Calculated properties

formula & space group & case & theory & remark & result \\
\hline
Sm2O2(SO4) & C2/c, #15 & element: O, temperature: 1200, vacancies: 2 & PET-OMat corrected by r2SCAN, by classical dynamics & an upper limit & log10 of the O tracer diffusion coefficient (or its upper bound) at 1200 K with 2% O vacancies, from MD with a DFT-corrected potential -8.31 cm²/s; log O-ion conductivity (or upper bound) at 1200 K with 2% O vacancies -2.82 log₁₀ of S/cm \\
WO3 & P21/c & element: O, temperature: 1200, vacancies: 2 & PET-MAD corrected by r2SCAN, by classical dynamics & - & log10 of the O tracer diffusion coefficient (or its upper bound) at 1200 K with 2% O vacancies, from MD with a DFT-corrected potential -6.85 cm²/s; log O-ion conductivity (or upper bound) at 1200 K with 2% O vacancies -1.36 log₁₀ of S/cm; Ea for O diffusion (2% O-site vacancies, DFT-corrected MLIP-MD) 0.50 eV \\
Ba3ZrO5 & P4/mmm, #123 & element: O, temperature: 1200, vacancies: 2 & PET-MAD corrected by r2SCAN, by classical dynamics & an upper limit & log10 of the O tracer diffusion coefficient (or its upper bound) at 1200 K with 2% O vacancies, from MD with a DFT-corrected potential -7.53 cm²/s; log O-ion conductivity (or upper bound) at 1200 K with 2% O vacancies -2.18 log₁₀ of S/cm \\
BaSrNi2O6 & P-6m2, #187 & - & PET-MAD corrected by r2SCAN+U, by classical dynamics & an upper limit & log10 of the O tracer diffusion coefficient (or its upper bound) at 1200 K with 2% O vacancies, from MD with a DFT-corrected potential -7.90 cm²/s; log O-ion conductivity (or upper bound) at 1200 K with 2% O vacancies -2.45 log₁₀ of S/cm \\